Calculated properties

Mg$_{8}$SbAs$_{3}$N$_{2}$ in Amm2, no. 38 / r²SCAN+D4 (remark: doubtful: it includes the strain energy of another functional's geometry) / enthalpy of mixing ΔH$_{mix}$ from the I4/mmm end members Mg$_{4}$Sb$_{2}$N and Mg$_{4}$As$_{2}$N 8.218 meV per atom